Computed values

Mn2CsSbS (space group #63)
functional: r²SCAN+rVV10
formation enthalpy: -0.85 eV/atom

Ca2BaSb2 (space group #164)
functional: r²SCAN+rVV10
mass density: 3.98 g/cm^3
formation energy with respect to competing phases: -42 meV/atom
cohesive energy: 3.73 eV/atom

BeMgSiC2 (space group #156)
functional: HSEsol
total magnetic moment per atom: 0.00 Bohr magnetons per atom

Pd2SI2 (space group #141)
functional: DFT (r2SCAN)
total magnetic moment per atom: 0.00 Bohr magnetons per atom